Formula & System & Functional & Remark & ⟨M–O⟩ bond length of 2-coordinated O at the lower-vacuum-level termination [angstrom] & ⟨q$_{Bader}$⟩ of O bound to 2 cations at the lower-E$_{vac}$ surface [e] & ⟨M–O⟩ bond length of 3-coordinated O at the lower-vacuum-level termination [angstrom] & ⟨q$_{Bader}$⟩ of O bound to 3 cations at the lower-E$_{vac}$ surface [e] \\
\hline
a free-standing (201) film of 7 cation layers cut from antipolar orthorhombic (Pbca) Hf0.5Zr0.5O2 & indexed on a 10.0 × 5.2 × 5.1 Å cell, Hf and Zr in alternate planes, bare & r²SCAN+rVV10 & not checked against measurements & 2.05 & -1.33 & 2.13 & -1.31 \\